Within r2SCAN, monoclinic Ba2CuAu6Bi (C2/m) is found to have an absorption of a small sphere in water (400 to 700 nm) of 23 μm²/μm³ and an absorption of a small sphere in water (700 to 1350 nm) of 4.6 μm²/μm³.
Within r2SCAN, cubic Mn2NbAl (Fm-3m) is found to have a states at the Fermi level of 0.73 per eV per atom.